First-principles data

TaMo [Pm-3m] by DFT (LDA) → mean atomic volume 15.9 Å³/atom
gallium aluminum arsenide (GaAlAs2) [P3m1], under 2 GPa pressure by DFT-r2SCAN → mean atomic volume 22.3 Å³/atom